DFT results

[r2SCAN] Si dangling bond (backed by two Si and one O) with added H near the interface of Al-doped HfO2/SiO2 on Si(001), 0.5 Å from the bottom SiO₂/Si(001) interface (interface 4), on the Si side (remark: one site in one model; this method missed its lab check): r(Si-H) at charge 0 = 1.487 Å, harmonic Si-H stretch frequency at charge 0 = 2185 cm^-1, anharmonically corrected Si-H stretching frequency, q = 0 = 2116 cm^-1, harmonic ω(Si-D) at charge state 0 = 1572 cm^-1, ν_anh(Si-D), charge 0 = 1536 cm^-1
[r2SCAN] Si vacancy with added 3 H near the interface of pseudomorphic Si0.5Ge0.5 on Si(001), located in Si, interface 1 at a distance of 3.4 Å (remark: one site in one model; this method missed its lab check): r(Si-H) at charge 0 = 1.478 Å, harmonic Si-H stretch frequency at charge 0 = 2226 cm^-1, anharmonically corrected Si-H stretching frequency, q = 0 = 2143 cm^-1, harmonic ω(Si-D) at charge state 0 = 1602 cm^-1, ν_anh(Si-D), charge 0 = 1559 cm^-1